Computed values

In2AlSb3 [P3m1]
functional: GGA-PBE
calculated band gap: 0.20 eV

PtAl7 [Pmmm]
functional: MACE-MPA-0 (machine-learned potential)
energy of formation: -0.22 eV per atom

ScAl$_{2}$N$_{3}$ [Immm]
functional: GGA-PBEsol
remark: without LO-TO splitting
top optical phonon: 667 cm⁻¹

MgMnZnN$_{3}$ [Cc], FM ordering
functional: optB88-vdW
net moment: 0.32 μB per atom

HfMoTiN$_{3}$ [P3m1]
functional: GGA-PBE
density of states within about 0.2 eV of the Fermi level: 0.510 states/eV per atom

full-Heusler TaFe$_{2}$Al [Fm$\bar{3}$m]
functional: GGA-PBEsol
bulk modulus: 239 GPa

TaMoS$_{2}$Se$_{2}$, two-dimensional crystal
functional: GGA-PBEsol
lattice constant a: 3.291 Å
lattice constant b: 5.699 Å
mean distance to the nearest neighbour: 2.451 Å
height between the outermost atoms: 3.312 Å
shortest distance from Ta to its first shell of neighbours: 2.435 Å
longest distance from Ta to its first shell of neighbours: 2.583 Å

SnZrGe$_{2}$O$_{8}$ [Pmm2]
functional: HSE06@PBE
calculated smallest direct gap: 2.268 eV